Simulation summary

compound  case  functional  remark  electron affinity [eV]
lead sulfate  2D slab  PW91  -  3.06
Ga2SeS  sheet  DFT-PBEsol  doubtful  3.83
tungsten ditelluride  2D slab, +1.6% uniaxial strain in its plane, at right angles to a shortest lattice vector  RPBE  -  3.43
indium aluminum gallium selenide In₃AlGa₂Se₆  2D slab, +1.2% biaxial strain in its plane  DFT-PBEsol  doubtful  4.54
zirconium lead sulfide ZrPb₃S₈  2D slab  LAK  -  6.69
Sb₂SeTe₂  2D slab, +0.5% biaxial strain in its plane  DFT-PBEsol  -  4.43
PbBi2Te4  sheet  DFT-PBE  -  4.34
SnGeSb₄Te₈  2D slab  DFT-PBE  -  4.24
Bi₂InSbS₆  2D slab  DFT-PBEsol  doubtful  4.87
MgP₂TiS₆  2D slab  DFT (r2SCAN)  not the ground state  4.16
molybdenum disulfide  2D slab  DFT-PBEsol  -  4.18
GeSb2Te4  sheet  DFT (LDA)  doubtful  4.50
Sb₂Se₂Te  2D slab  DFT-PBE  doubtful  4.33
indium monosulfide  2D slab, +1.5% uniaxial strain in its plane, at right angles to a shortest lattice vector, other dimensions held  DFT-PBEsol  -  4.84
tungsten molybdenum sulfide WMoS₄  2D slab, -1% uniaxial strain along a shortest lattice vector  DFT-PBEsol  -  3.97
Bi2InSbTe6  sheet  DFT-PBE  doubtful  4.75
lead(II) oxide  2D slab  DFT (r2SCAN)  -  1.72
CdSnBr6  sheet, on the lattice of ZnSnBr6  hybrid DFT (HSE06)  -  4.92
MoSSe  2D slab, +0.5% biaxial strain in its plane  DFT-PBE  doubtful  4.56
WMoSe4  sheet, +3% biaxial strain in its plane  RPBE  -  3.89
GeSe  sheet  DFT-PBE  -  4.65
bismuth selenide  2D slab, +2% biaxial strain in its plane  DFT-PBE  -  5.37
GeSb2Se2Te2  sheet, -1.5% uniaxial strain along a shortest lattice vector  HSE06@PBE  doubtful  5.24
tungsten molybdenum oxide WMoO₆  2D slab, +2% biaxial strain in its plane  hybrid DFT (HSE06)  doubtful  8.38